First-principles data

Experimentally, O3Ti2 (R-3c) has a formation enthalpy of -367 kcal/mol (298 K).
Task: estimate the DFT (LDA) result for tistarite (O3Ti2) (remark: doubtful: it includes the strain energy of another functional's geometry).
Answer: formation energy -3.32 eV/atom

Q: What does DFT-r2SCAN give for Pd4Ni2Sn3 (space group Amm2)?
A: The formation energy is -0.34 eV/atom.